Calculated properties

ZrTiI4 (space group Cm) | HSE06+D3 | calculated band gap: 0.47 eV
SrZn2 (space group P63/mmc) | PBEsol | formation energy: -0.18 eV/atom